Computed values

r²SCAN on HSE06 geometries gives As on Si's site next to interstitial N in 4H-SiC in P63mc (4H polytype, charge +1, spin 1/2, on the quasi-cubic site of Si, about C1 symmetry, nucleus: Si with 4 C at 1.80 to 1.88 Å, 1.8 Å from the atom with the most spin) (remark: the isotropic part lacks core polarization) an isotropic ²⁹Si hyperfine coupling a of 33.4 MHz and an axial ²⁹Si hyperfine coupling b (A∥ = a + 2b) of 1.31 MHz.

DFT-HSE06 gives Al on Si's site next to Ga on Si's site in diamond cubic Si in Fd-3m (charge -1, spin 1/2, about C3v symmetry, nucleus: Si with 4 Si at 2.35 to 2.36 Å, 7.85 Å from the atom with the most spin, mean of 3 alike) (remark: the isotropic part lacks core polarization) an isotropic ²⁹Si hyperfine coupling a of -5.68 MHz and an axial ²⁹Si hyperfine coupling b (A∥ = a + 2b) of -1.30 MHz.

PBEsol on HSE06 geometries predicts that Al on Si's site next to F on O's site in α-quartz SiO2 in P3221 (charge +1, spin 1/2, about C1 symmetry, nucleus: Si with 4 O at 1.60 to 1.63 Å, 3.65 Å from the atom with the most spin) (remark: HSE06, which gave the structure, may spread the hole too far; the isotropic part lacks core polarization) has an isotropic ²⁹Si hyperfine coupling a of 11.1 MHz and an axial ²⁹Si hyperfine coupling b (A∥ = a + 2b) of -0.36 MHz.